DFT results

compound  space group  functional  result
K3CdAsTe  Pmc2_1  r²SCAN  net magnetization 0.00 Bohr magnetons per atom
NaLi2Sb  Imm2  r²SCAN  density 3.26 g/cc; energy above the convex hull of competing phases 35 meV/atom; cohesive energy 2.36 eV/atom
Zn2TiSnO6  R3  r²SCAN+rVV10  E_f -2.24 eV/atom
La2CuSb2  P-4m2  r²SCAN+rVV10  net magnetization 0.00 Bohr magnetons per atom